Computed values

With PBEsol, we obtain for Ga2PN (P3m1, #156) a D(E) averaged from about 0.2 eV below to about 0.2 eV above E_F of 0.088 states/eV per atom.
Calculations on zirconium germanide (ZrGe2) (Cmcm, #63) with SOGGA yield a D(E) averaged from about 0.2 eV below to about 0.2 eV above E_F of 0.258 states/eV per atom.
With WC, we obtain for Sc2Ru4ZnGa (P4/mmm) a D(E) averaged from about 0.2 eV below to about 0.2 eV above E_F of 1.123 states/eV per atom.
Calculations on calcium iron silver oxide (Ca2FeAgO6) (R-3, #148) with PBEsol yield a D(E) averaged from about 0.2 eV below to about 0.2 eV above E_F of 0.420 states/eV per atom, a spin polarization near the Fermi level of 6.55 % and a maximum local spin moment of 2.316 Bohr magnetons.